Relaxed structures from a DFT study of atomic H adsorbed on Si-terminated CoSi2(111) precovered with 2.7 (Cp) per nm²

They can include metastable forms and reference structures, such as a clean host or a free molecule. Learned potentials proposed many of the starting structures, and made any amorphous part.

A slab (C20Co48H21Si96), relaxed in rev-vdW-DF2 with the first 72 atoms held:
185
Lattice="13.1029 0 0 -6.5515 11.3475 0 0 0 27.5" pbc="T T F"
Si 4.368 0 6
Si 10.919 0 6
Si 1.092 1.891 6
Si 7.643 1.891 6
Si -2.184 3.783 6
Si 4.368 3.783 6
Si 1.092 5.674 6
Si 7.643 5.674 6
Si -2.184 7.565 6
Si 4.368 7.565 6
Si -5.46 9.456 6
Si 1.092 9.456 6
Co 2.184 0 6.772
Co 8.735 0 6.772
Co -1.092 1.891 6.772
Co 5.46 1.891 6.772
Co 2.184 3.783 6.772
Co 8.735 3.783 6.772
Co -1.092 5.674 6.772
Co 5.459 5.674 6.772
Co -4.368 7.565 6.772
Co 2.184 7.565 6.772
Co -1.092 9.456 6.772
Co 5.459 9.456 6.772
Si 0 0 7.544
Si 6.551 0 7.544
Si 3.276 1.891 7.544
Si 9.827 1.891 7.544
Si 0 3.783 7.544
Si 6.551 3.783 7.544
Si -3.276 5.674 7.544
Si 3.276 5.674 7.544
Si 0 7.565 7.544
Si 6.551 7.565 7.544
Si -3.276 9.456 7.544
Si 3.276 9.456 7.544
Si 2.184 0 9.088
Si 8.735 0 9.088
Si -1.092 1.891 9.088
Si 5.46 1.891 9.088
Si 2.184 3.783 9.088
Si 8.735 3.783 9.088
Si -1.092 5.674 9.088
Si 5.459 5.674 9.088
Si -4.368 7.565 9.088
Si 2.184 7.565 9.088
Si -1.092 9.456 9.088
Si 5.459 9.456 9.088
Co 0 0 9.861
Co 6.551 0 9.861
Co 3.276 1.891 9.861
Co 9.827 1.891 9.861
Co 0 3.783 9.861
Co 6.551 3.783 9.861
Co -3.276 5.674 9.861
Co 3.276 5.674 9.861
Co 0 7.565 9.861
Co 6.551 7.565 9.861
Co -3.276 9.456 9.861
Co 3.276 9.456 9.861
Si 4.368 0 10.633
Si 10.919 0 10.633
Si 1.092 1.891 10.633
Si 7.643 1.891 10.633
Si -2.184 3.783 10.633
Si 4.368 3.783 10.633
Si 1.092 5.674 10.633
Si 7.643 5.674 10.633
Si -2.184 7.565 10.633
Si 4.368 7.565 10.633
Si -5.46 9.456 10.633
Si 1.092 9.456 10.633
Si 3.276 1.896 12.171
Si 9.801 1.914 12.171
Si -0.003 3.81 12.17
Si 6.579 3.807 12.182
Si -3.269 5.674 12.172
Si 3.283 5.667 12.175
Si -0.02 7.562 12.183
Si 6.541 7.567 12.175
Si -3.268 9.488 12.177
Si 3.276 9.453 12.171
Si -6.537 11.326 12.175
Si 0.014 11.345 12.178
Co 10.917 0.014 12.893
Co 1.085 1.891 12.902
Co 4.392 3.764 12.94
Co 10.91 3.793 12.942
Co -2.217 7.579 12.932
Co 4.388 0.041 12.966
Co 7.618 1.91 13.004
Co 1.106 5.702 12.987
Co 7.678 5.701 12.967
Co 4.344 7.567 12.976
Co -5.442 9.437 12.994
Co 1.101 9.43 12.956
Si 8.738 0.003 13.635
Si -1.096 1.901 13.648
Si 2.187 3.78 13.633
Si 2.191 0.015 13.681
Si -1.097 5.68 13.693
Si 5.471 5.674 13.656
Si -1.095 9.465 13.677
Si 5.449 9.466 13.654
Si 5.466 1.901 13.807
Si 8.742 3.79 13.75
Si -4.362 7.564 13.795
Si 2.187 7.565 13.806
Si 10.906 0.042 15.163
Si 1.063 1.908 15.176
Si -2.148 3.733 15.242
Si 4.388 3.755 15.239
Si -2.212 7.58 15.22
Si 4.409 0.044 15.272
Si 7.591 1.904 15.342
Si 1.128 5.732 15.329
Si 7.673 5.731 15.276
Si 4.313 7.553 15.296
Si 1.097 9.412 15.258
Si 7.668 9.372 15.312
Co 8.71 0.001 15.894
Co 2.185 3.797 15.896
Co 5.474 5.667 15.917
Co 5.454 9.487 15.923
Co 12.028 1.857 15.975
Co -1.082 5.687 15.976
Co -1.102 9.455 15.964
Co -4.374 11.329 15.967
Co 8.729 3.782 16.09
Co 5.415 1.889 16.317
Co -4.336 7.516 16.344
Co 2.2 7.599 16.335
Si 3.124 1.907 16.556
Si 6.53 3.848 16.623
Si -3.171 5.594 16.607
Si -0.075 7.583 16.649
Si -3.236 9.498 16.626
Si 3.333 9.6 16.554
Si -6.547 11.343 16.572
Si 9.791 1.843 16.714
Si 0.028 3.822 16.717
Si 3.353 5.578 16.74
Si 6.436 7.567 16.722
Si 0.048 11.248 16.757
H 9.166 4.297 17.531
C 12.241 1.476 18.044
C 5.26 1.189 18.288
C 8.237 7.112 18.303
C 2.94 7.376 18.308
C 10.748 1.581 18.438
C -0.219 2.831 18.425
H 4.235 0.876 18.511
C 5.712 2.562 18.471
C 1.538 7.668 18.511
H 3.732 8.106 18.498
C -3.953 8.243 18.472
H 8.517 6.106 18.633
C 6.384 0.281 18.694
H -0.391 0.684 18.669
H 4.992 3.353 18.707
C 3.166 5.941 18.682
C 6.85 7.595 18.651
H 1.194 8.684 18.727
H 0.793 2.722 18.843
H -2.91 8.059 18.756
H 10.344 0.647 18.856
C 7.019 2.478 19.134
C 0.951 6.485 19.147
C -4.745 9.323 19.084
C 1.885 5.498 19.244
H 4.094 5.673 19.201
H 6.19 6.915 19.203
C 7.052 8.952 19.178
H -0.412 10.703 19.229
C 7.402 1.176 19.251
C 10.711 2.766 19.328
C -1.227 3.452 19.316
H 7.607 3.347 19.428
H -0.096 6.408 19.437
H -4.342 10.3 19.352
H 6.238 9.585 19.534
H 1.714 4.496 19.636
H 8.348 0.828 19.664
H -1.058 4.393 19.841
H 9.816 3.077 19.868

A slab (C20Co48H21Si96), relaxed in rev-vdW-DF2 with the first 72 atoms held:
185
Lattice="13.1029 0 0 -6.5515 11.3475 0 0 0 27.5" pbc="T T F"
Si 4.368 0 6
Si 10.919 0 6
Si 1.092 1.891 6
Si 7.643 1.891 6
Si -2.184 3.783 6
Si 4.368 3.783 6
Si 1.092 5.674 6
Si 7.643 5.674 6
Si -2.184 7.565 6
Si 4.368 7.565 6
Si -5.46 9.456 6
Si 1.092 9.456 6
Co 2.184 0 6.772
Co 8.735 0 6.772
Co -1.092 1.891 6.772
Co 5.46 1.891 6.772
Co 2.184 3.783 6.772
Co 8.735 3.783 6.772
Co -1.092 5.674 6.772
Co 5.459 5.674 6.772
Co -4.368 7.565 6.772
Co 2.184 7.565 6.772
Co -1.092 9.456 6.772
Co 5.459 9.456 6.772
Si 0 0 7.544
Si 6.551 0 7.544
Si 3.276 1.891 7.544
Si 9.827 1.891 7.544
Si 0 3.783 7.544
Si 6.551 3.783 7.544
Si -3.276 5.674 7.544
Si 3.276 5.674 7.544
Si 0 7.565 7.544
Si 6.551 7.565 7.544
Si -3.276 9.456 7.544
Si 3.276 9.456 7.544
Si 2.184 0 9.088
Si 8.735 0 9.088
Si -1.092 1.891 9.088
Si 5.46 1.891 9.088
Si 2.184 3.783 9.088
Si 8.735 3.783 9.088
Si -1.092 5.674 9.088
Si 5.459 5.674 9.088
Si -4.368 7.565 9.088
Si 2.184 7.565 9.088
Si -1.092 9.456 9.088
Si 5.459 9.456 9.088
Co 0 0 9.861
Co 6.551 0 9.861
Co 3.276 1.891 9.861
Co 9.827 1.891 9.861
Co 0 3.783 9.861
Co 6.551 3.783 9.861
Co -3.276 5.674 9.861
Co 3.276 5.674 9.861
Co 0 7.565 9.861
Co 6.551 7.565 9.861
Co -3.276 9.456 9.861
Co 3.276 9.456 9.861
Si 4.368 0 10.633
Si 10.919 0 10.633
Si 1.092 1.891 10.633
Si 7.643 1.891 10.633
Si -2.184 3.783 10.633
Si 4.368 3.783 10.633
Si 1.092 5.674 10.633
Si 7.643 5.674 10.633
Si -2.184 7.565 10.633
Si 4.368 7.565 10.633
Si -5.46 9.456 10.633
Si 1.092 9.456 10.633
Si 3.273 1.888 12.175
Si 9.823 1.898 12.17
Si 0.004 3.782 12.171
Si 6.555 3.789 12.168
Si -3.273 5.668 12.184
Si 3.28 5.669 12.183
Si -0.005 7.565 12.169
Si 6.552 7.579 12.174
Si -3.282 9.468 12.173
Si 3.274 9.459 12.172
Si -6.547 11.342 12.183
Si -0.005 11.343 12.189
Co 10.915 0.01 12.929
Co 1.093 1.886 12.945
Co 7.637 1.9 12.946
Co 7.644 5.687 12.948
Co -2.196 7.573 12.936
Co 4.36 7.572 12.947
Co 4.357 0.012 12.962
Co -2.177 3.779 12.965
Co 4.377 3.772 12.956
Co 1.091 5.684 12.953
Co 1.094 9.445 12.963
Co -5.453 9.463 12.971
Si 2.185 0.005 13.749
Si 8.735 0.004 13.656
Si -1.084 1.886 13.712
Si 5.464 1.888 13.729
Si 2.184 3.781 13.652
Si 8.731 3.789 13.672
Si -1.094 5.686 13.668
Si 5.461 5.68 13.658
Si -4.365 7.57 13.722
Si 2.19 7.563 13.731
Si -1.102 9.459 13.656
Si 5.457 9.464 13.683
Si 10.914 0.024 15.238
Si 4.334 0.04 15.293
Si 1.088 1.912 15.254
Si 7.622 1.92 15.276
Si -2.12 3.705 15.293
Si 4.432 3.72 15.284
Si 1.101 5.72 15.282
Si 7.66 5.706 15.273
Si -2.194 7.586 15.258
Si 4.352 7.606 15.278
Si -5.405 9.394 15.294
Si 1.146 9.383 15.295
Co 8.742 0.009 15.916
Co 2.195 3.794 15.909
Co 8.754 3.786 15.943
Co -1.082 5.684 15.937
Co 5.476 5.696 15.918
Co -1.094 9.472 15.915
Co 5.475 9.473 15.955
Co 2.177 0.023 16.089
Co -1.033 1.826 16.085
Co 5.492 1.851 16.125
Co -4.32 7.525 16.101
Co 2.226 7.527 16.138
Si 0.051 11.285 16.546
Si -3.226 5.621 16.573
Si 3.336 5.61 16.553
Si 6.546 11.283 16.612
Si 9.794 1.887 16.729
Si 0.041 3.833 16.727
Si 6.594 3.849 16.748
Si -0.055 7.584 16.748
Si 3.246 1.944 16.771
Si 6.51 7.586 16.761
Si -3.222 9.496 16.774
Si 3.321 9.53 16.766
H 1.506 0.045 17.529
C -0.95 1.748 18.173
C 5.448 1.919 18.217
C -4.257 7.403 18.181
C 2.185 7.577 18.225
C 10.655 1.85 18.519
C -0.323 3.111 18.531
C 3.958 2.074 18.588
C 6.132 3.253 18.569
C 7.359 7.518 18.55
C 0.693 7.69 18.575
C -3.596 8.739 18.569
C 2.829 8.926 18.582
H -0.468 0.928 18.739
H 5.915 1.061 18.727
H -3.778 6.553 18.703
H 2.672 6.73 18.733
H 10.247 0.978 19.055
H 0.633 3.053 19.077
H 6.948 6.641 19.077
H -2.634 8.64 19.096
H 3.539 1.25 19.192
H 7.064 3.162 19.152
C 10.529 3.151 19.218
C 3.873 3.416 19.214
C -1.411 3.841 19.224
C 5.062 4.059 19.207
H 0.281 6.854 19.165
H 3.754 8.863 19.179
C 0.558 9.031 19.191
C 1.73 9.709 19.195
C 7.265 8.803 19.285
C -4.658 9.464 19.306
H 9.582 3.521 19.618
H 2.942 3.837 19.6
H -1.284 4.847 19.63
H 5.222 5.071 19.585
H -0.391 9.43 19.556
H 1.856 10.729 19.566
H 6.331 9.178 19.712
H -4.502 10.447 19.758

A slab (C20Co48H21Si96), relaxed in rev-vdW-DF2 with the first 72 atoms held:
185
Lattice="13.1029 0 0 -6.5515 11.3475 0 0 0 27.5" pbc="T T F"
Si 4.368 0 6
Si 10.919 0 6
Si 1.092 1.891 6
Si 7.643 1.891 6
Si -2.184 3.783 6
Si 4.368 3.783 6
Si 1.092 5.674 6
Si 7.643 5.674 6
Si -2.184 7.565 6
Si 4.368 7.565 6
Si -5.46 9.456 6
Si 1.092 9.456 6
Co 2.184 0 6.772
Co 8.735 0 6.772
Co -1.092 1.891 6.772
Co 5.46 1.891 6.772
Co 2.184 3.783 6.772
Co 8.735 3.783 6.772
Co -1.092 5.674 6.772
Co 5.459 5.674 6.772
Co -4.368 7.565 6.772
Co 2.184 7.565 6.772
Co -1.092 9.456 6.772
Co 5.459 9.456 6.772
Si 0 0 7.544
Si 6.551 0 7.544
Si 3.276 1.891 7.544
Si 9.827 1.891 7.544
Si 0 3.783 7.544
Si 6.551 3.783 7.544
Si -3.276 5.674 7.544
Si 3.276 5.674 7.544
Si 0 7.565 7.544
Si 6.551 7.565 7.544
Si -3.276 9.456 7.544
Si 3.276 9.456 7.544
Si 2.184 0 9.088
Si 8.735 0 9.088
Si -1.092 1.891 9.088
Si 5.46 1.891 9.088
Si 2.184 3.783 9.088
Si 8.735 3.783 9.088
Si -1.092 5.674 9.088
Si 5.459 5.674 9.088
Si -4.368 7.565 9.088
Si 2.184 7.565 9.088
Si -1.092 9.456 9.088
Si 5.459 9.456 9.088
Co 0 0 9.861
Co 6.551 0 9.861
Co 3.276 1.891 9.861
Co 9.827 1.891 9.861
Co 0 3.783 9.861
Co 6.551 3.783 9.861
Co -3.276 5.674 9.861
Co 3.276 5.674 9.861
Co 0 7.565 9.861
Co 6.551 7.565 9.861
Co -3.276 9.456 9.861
Co 3.276 9.456 9.861
Si 4.368 0 10.633
Si 10.919 0 10.633
Si 1.092 1.891 10.633
Si 7.643 1.891 10.633
Si -2.184 3.783 10.633
Si 4.368 3.783 10.633
Si 1.092 5.674 10.633
Si 7.643 5.674 10.633
Si -2.184 7.565 10.633
Si 4.368 7.565 10.633
Si -5.46 9.456 10.633
Si 1.092 9.456 10.633
Si 3.256 1.898 12.175
Si 9.805 1.888 12.184
Si 0.002 3.774 12.175
Si 6.561 3.814 12.178
Si -3.264 5.662 12.175
Si 3.292 5.657 12.173
Si -0.021 7.581 12.168
Si 6.564 7.579 12.174
Si -3.255 9.486 12.178
Si 3.279 9.482 12.168
Si -6.538 11.343 12.18
Si -0.001 11.346 12.177
Co 7.604 1.9 12.941
Co 1.094 5.684 12.897
Co 4.37 7.567 12.904
Co 1.091 9.463 12.934
Co 4.381 0.04 12.957
Co 10.934 0.03 12.984
Co 1.072 1.887 12.988
Co 4.386 3.764 12.983
Co 10.927 3.756 12.954
Co 7.664 5.714 12.965
Co -2.213 7.575 12.973
Co -5.428 9.453 12.96
Si -1.091 5.675 13.638
Si 2.185 7.573 13.648
Si 5.465 9.46 13.636
Si 2.196 0.011 13.728
Si 8.73 0.005 13.684
Si 2.177 3.79 13.654
Si 8.731 3.786 13.677
Si 5.469 5.688 13.679
Si -1.089 9.469 13.688
Si -1.085 1.893 13.805
Si 5.459 1.892 13.797
Si -4.363 7.577 13.798
Si 7.597 1.885 15.237
Si 1.081 5.725 15.17
Si 4.342 7.579 15.178
Si 1.125 9.395 15.244
Si 4.396 0.053 15.26
Si 10.956 0.056 15.323
Si 1.053 1.859 15.306
Si 4.393 3.71 15.296
Si 10.928 3.745 15.255
Si 7.692 5.717 15.271
Si -2.233 7.54 15.298
Si -5.429 9.431 15.254
Co 2.178 3.814 15.919
Co -1.106 5.676 15.903
Co 5.464 9.466 15.897
Co 8.747 0.014 15.965
Co 8.727 3.774 15.961
Co 5.463 5.655 15.968
Co 2.212 7.525 15.986
Co -1.112 9.451 15.964
Co -4.349 11.335 16.06
Co -1.074 1.93 16.319
Co 5.47 1.854 16.335
Co 8.703 7.568 16.315
Si 9.756 1.907 16.64
Si 6.596 3.818 16.613
Si 0.061 3.926 16.552
Si 3.289 5.664 16.566
Si 6.407 7.579 16.553
Si -3.226 9.475 16.623
Si 0.081 11.215 16.606
Si 3.168 1.94 16.738
Si 9.879 5.572 16.75
Si -0.046 7.561 16.716
Si 3.306 9.499 16.709
Si 6.579 11.255 16.752
H -3.964 10.851 17.509
C 2.401 7.2 18.052
C 4.895 1.436 18.307
C -0.365 1.718 18.298
C 8.543 6.853 18.28
C 0.913 7.309 18.443
C 3.051 8.548 18.436
C 11.337 2.039 18.486
H 0.437 2.435 18.5
C 5.876 2.501 18.478
H 7.517 6.542 18.501
C -4.106 8.226 18.45
H 5.114 0.394 18.56
C 12.93 0.282 18.691
C 3.547 1.998 18.674
H 6.917 2.265 18.722
H 11.014 3.064 18.688
C 9.664 5.945 18.692
H 2.874 6.391 18.653
H -4.825 9.018 18.684
H 0.504 6.381 18.872
H 4.058 8.438 18.865
C 10.727 0.878 19.146
C 5.16 3.624 19.103
C -2.801 8.144 19.125
H 0.747 -0.001 19.217
H 2.845 1.357 19.221
C 3.833 3.337 19.202
H 9.421 5.018 19.222
C -2.422 6.841 19.25
C 0.866 8.511 19.308
C 2.036 9.19 19.303
C 5.09 11.222 19.258
H 9.68 0.828 19.44
H 5.626 4.57 19.377
H -2.214 9.012 19.419
H 3.063 4.015 19.571
H -1.479 6.493 19.67
H 4.899 10.232 19.668
H -0.037 8.839 19.824
H 2.202 10.14 19.812
